{"formula": "O on C's site near the interface of nitrided SiO2 on the polar faces of 4H-SiC", "case": "6.8 Å into the 4H-SiC from interface 1, the Si face, (0001), of 4H-SiC against nitrided SiO2", "xc": "HSE06", "remark": "one site in one model; this method missed its lab check", "ε(+2/+1) − E_VBM, 4H-SiC [eV]": 1.97, "ε(+1/0) − E_VBM, 4H-SiC [eV]": 2.24}